Pd2Ir2GeSi (P-6m2); PBEsol; lattice constant a 4.179 Å; lattice constant c 5.536 Å; density 13.84 g/cm³; mean distance to the nearest neighbour 2.516 Å
Al1 In1 Mg1 O4 (R3m), under 4.5 GPa; PBE; lattice constant a 3.286 Å; lattice constant c 25.17 Å; density 4.869 g/cm³; mean distance to the nearest neighbour 1.943 Å; shortest distance from Al to its first shell of neighbours 1.857 Å; longest distance from Al to its first shell of neighbours 1.898 Å
ZrTiIr4 (F-43m), at 10 GPa; PBEsol; lattice constant a 7.197 Å; density 16.18 g/cm³; mean distance to the nearest neighbour 2.688 Å; shortest distance from Ir to its first shell of neighbours 2.539 Å; longest distance from Ir to its first shell of neighbours 2.550 Å; change in volume -3.328 %
defect chalcopyrite HgGa2S4 (I-4), +2% uniaxial strain along [001]; PBEsol; lattice constant a 5.469 Å; lattice constant c 10.44 Å; density 4.982 g/cm³; mean distance to the nearest neighbour 2.324 Å; shortest distance from Ga to its first shell of neighbours 2.288 Å; longest distance from Ga to its first shell of neighbours 2.292 Å; vs experimental value: unstrained HgGa2S4 (defect chalcopyrite, I-4): density = 5 g/cm³; unstrained HgGa2S4 (tetragonal, I-4): a = 5.507, c = 10.23 Å